According to LDA+SOC, Co7 Sn1 in Fm-3m has an electronic density of states near the Fermi level (within about 0.2 eV) of 1.476 states/eV per atom, a maximum local spin moment of 1.526 μ_B and a magnitude of the largest atomic orbital magnetic moment of 0.075 μ_B.
At the LDA level, ordered Hf0.5Zr0.5 in P-6m2 ((0001) biaxial strain, ε_∥ = +3%, ε_⊥ = 0) shows an electronic density of states near the Fermi level (within about 0.2 eV) of 0.995 states/eV per atom, an average band velocity magnitude at E_F of 2.950 10⁵ m/s, an E_strain of 27.68 meV atom⁻¹ and a mean in-plane normal stress in the tension-positive convention of 6.677 GPa.
At the r²SCAN level, Ca2Ti2As2OCl2 in I4/mmm (+1.5% biaxial strain in the (001) plane) shows an electronic density of states near the Fermi level (within about 0.2 eV) of 0.247 states/eV per atom, a spin polarization near the Fermi level of 60.51 % and a maximum local spin moment of 0.705 μ_B.
At the LDA level, Au4 Mn1 Te4 in I-42m shows an electronic density of states near the Fermi level (within about 0.2 eV) of 0.441 states/eV per atom, a spin polarization near the Fermi level of 27.96 % and a maximum local spin moment of 3.955 μ_B.
At the HSE06 level, Ga1 Hf2 Nb1 in Cmcm (cell parameters taken from Hf2NbAl) shows an electronic density of states near the Fermi level (within about 0.2 eV) of 0.623 states/eV per atom.
According to AM05, In3 Ni4 Y2 in P-3m1 has an electronic density of states near the Fermi level (within about 0.2 eV) of 0.659 states/eV per atom.
At the PBEsol level, Al1 Ni6 S2 in I4mm shows an electronic density of states near the Fermi level (within about 0.2 eV) of 0.600 states/eV per atom.
According to AM05, Ge1 Mo2 Ni2 Si3 in P4mm has an electronic density of states near the Fermi level (within about 0.2 eV) of 0.714 states/eV per atom.